Simulation summary

ScAuZn (space group Cmcm) | PET-OMat-S (machine-learned potential) | bulk modulus B_0 96 GPa
TaInC2 (space group No. 186) | PET-OMAD-S (machine-learned potential) | bulk modulus B_0 148 GPa
Sr2AsF (space group No. 123) | LDA | bulk modulus B_0 53 GPa
Mg3Hg3Zn2Se8 (space group Cmm2), on the lattice of Cd3Hg3Zn2Se8 | GGA-PBEsol | bulk modulus B_0 46 GPa
GeSi11 (space group No. 8) | GFN1-xTB (tight binding) | bulk modulus B_0 82 GPa
Ni4Pt (space group No. 166) | EAM (force field) | bulk modulus B_0 179 GPa
Ni2NH (space group P-4m2) | PET-OMAD-S (machine-learned potential) | bulk modulus B_0 176 GPa
L12 PtNi3 (space group Pm-3m) | EAM (force field) | bulk modulus B_0 211 GPa
Zn2CdCuO4 (space group No. 38) | PET-OMat-S (machine-learned potential) | bulk modulus B_0 100 GPa
Sc2AlBiO6 (space group R3) | SevenNet-0 (machine-learned potential) | bulk modulus B_0 152 GPa
scandium orthoaluminate (ScAlO3) (space group No. 155) | SevenNet-l3i5 (machine-learned potential) | bulk modulus B_0 196 GPa; vs expt.: ScAlO3 (orthorhombic perovskite, Pnma): bulk modulus 218 GPa (298 K)
3C-aluminium nitride | PET-MAD-S 1.6 (machine-learned potential) | bulk modulus B_0 192 GPa; vs expt.: AlN (wurtzite, P63mc): bulk modulus 210.1 GPa (Brillouin scattering)
yttrium indate (YInO3) (space group No. 155) | SevenNet-0 (machine-learned potential) | bulk modulus B_0 143 GPa
LiCuS (space group P-42m) | PET-OMat-S (machine-learned potential) | bulk modulus B_0 70 GPa
WZ gallium monoarsenide | GGA-PBE | bulk modulus B_0 61 GPa; vs expt.: GaAs (phase not stated): bulk modulus 75.5 GPa (298 K, cubic, from single-crystal elastic constants)
Nb5C2N3 (space group No. 166) | MACE-MPA-0 (machine-learned potential) | bulk modulus B_0 301 GPa